1. Pd (Fm-3m, cubic), in tension along [110], other stresses relaxed: DFT-PBEsol (remark: not checked against measurements) engineering tensile strain at peak stress 10 %
2. LiTaO3 (R3c, rhombohedral), LiNbO3-type structure, in tension along [2-1-13], other stresses relaxed: DFT-PBEsol (remark: not checked against measurements) engineering tensile strain at peak stress 8.8 %
3. Ti (P63/mmc), in tension along [10-10], other stresses relaxed: RPBE (remark: not checked against measurements; in r2SCAN the structure is unstable, or nearly so, even before it's strained; sensitive to the electronic smearing; earlier instabilities weren't tested) engineering tensile strain at peak stress 20 %
4. PtAl2 (Fm-3m, cubic), fluorite-type structure, in tension along [111], other stresses relaxed: DFT-r2SCAN (remark: not checked against measurements; in r2SCAN an instability sets in before the peak) engineering tensile strain at peak stress 32.5 %
5. W (Im-3m, cubic), in tension along [110], other stresses relaxed: DFT-r2SCAN (remark: not checked against measurements; in r2SCAN an instability sets in before the peak) engineering tensile strain at peak stress 27.5 %
6. Ga2O3 (C2/m, monoclinic), β-gallia-type structure, axes b < c < a, β = 104°, in tension along [100], other stresses relaxed: RPBE (remark: not checked against measurements) engineering tensile strain at peak stress 7.5 %
7. AlN (P63mc), wurtzite structure, in tension along [2-1-10], other stresses relaxed: DFT-PBEsol (remark: not checked against measurements) engineering tensile strain at peak stress 16.2 %
8. AuAl2 (Fm-3m, cubic), fluorite-type structure, in tension along [110], other stresses relaxed: DFT-r2SCAN (remark: not checked against measurements) engineering tensile strain at peak stress 17.5 %
9. Ta (Im-3m), in tension along [211], other stresses relaxed: DFT-r2SCAN (remark: not checked against measurements; the crystal gives way abruptly) engineering tensile strain at peak stress 16.2 %
10. SiO2 (P3121, trigonal), α-quartz structure, in tension along [10-10], other stresses relaxed: DFT-r2SCAN (remark: not checked against measurements; another distortion may set in much earlier; the crystal gives way abruptly) engineering tensile strain at peak stress 43.8 %
11. NbAl3 (I4/mmm, tetragonal), D022 structure, in tension along [110], other stresses relaxed: DFT-r2SCAN (remark: not checked against measurements) engineering tensile strain at peak stress 20 %
12. SiC (P63mc, hexagonal), 4H polytype, in tension along [10-10], other stresses relaxed: DFT-PBEsol (remark: not checked against measurements) engineering tensile strain at peak stress 17.5 %